DFT results

BaCaPH [P6_3mc, #186]; r2SCAN meta-GGA (remark: doubtful); mean electron mass: 1.20 electron masses
GaSnO3 [P-31m, #162]; DFT (PBEsol); mean electron mass: 0.22 electron masses
RbLaSe2 [R-3m, #166], cell parameters taken from RbLaS2; WC; mean electron mass: 0.53 electron masses
C4H4Cl2 [P-1, #2], at a pressure of 4.5 GPa; PBEsol+D3; mean electron mass: 0.86 electron masses
C4H12Sn [Pnma, #62]; HISS; mean electron mass: 0.54 electron masses
SrCu2GeO4 [P3221]; DFT (PBEsol); mean electron mass: 0.49 electron masses
Mg3Y2LuN3O3 [C2/m, #12], cell parameters taken from Mg3LuSc2N3O3; HISS; mean electron mass: 0.27 electron masses
ordered Rb0.8Cs0.2H [R-3m, #166]; vdW-DF2 (remark: doubtful); mean electron mass: 0.53 electron masses
PdS6Br2 [P-1, #2], +1% strain along [001], no Poisson relaxation; r²SCAN+rVV10 (remark: doubtful); mean electron mass: 1.30 electron masses
ordered Mg0.25Cd0.25Zn0.5O [R3m, #160], +3% (11-20) biaxial strain; DFT-LDA; mean electron mass: 0.14 electron masses
Li5HF4 [R-3m, #166], +4.5% biaxial (0001) strain at constant perpendicular cell length; HSE06 hybrid DFT; mean electron mass: 0.72 electron masses
NaP3O8 [C2/m]; DFT-LDA; mean electron mass: 0.99 electron masses
Be2Zn5S7 [R3m, #160], +1% (0001) biaxial strain; r²SCAN+rVV10; mean electron mass: 0.26 electron masses
PtS2 [P63mc]; HSE06 hybrid DFT; mean electron mass: 0.33 electron masses
Ga3Al3Sb2PAs3 [Cm, #8], +1.5% uniaxial strain parallel to [100]; HSE06 hybrid DFT; mean electron mass: 0.24 electron masses
B2Al4As5P [P3m1, #156]; WC (remark: doubtful: the gap is so narrow that the bands may be inverted); mean electron mass: 0.11 electron masses
CuC2N3 [Cmcm], +3.6% shear strain between [001] and [100]; mTASK; mean electron mass: 0.39 electron masses
Zn3P2O8 [P-1, #2], -0.75% uniaxial strain parallel to [010]; DFT (PBEsol); mean electron mass: 0.42 electron masses
C6H3Cl3 [C2/c, #15], -2.4% (001) biaxial strain; r²SCAN+D3(BJ); mean electron mass: 3.44 electron masses
LaAlTiO5 [C2/c]; r2SCAN meta-GGA (remark: doubtful); mean electron mass: 3.75 electron masses
C2H6O2 [P2_12_12_1, #19]; r²SCAN+D3(BJ); mean electron mass: 1.50 electron masses
C20H10I8O4 [P-1]; TASK (remark: doubtful); mean electron mass: 2.98 electron masses
InGaS3 [Cmc2_1, #36], +1% strain along [001], no Poisson relaxation; rev-vdW-DF2; mean electron mass: 0.18 electron masses
La2PbHfO6 [R3, #146]; TASK; mean electron mass: 2.81 electron masses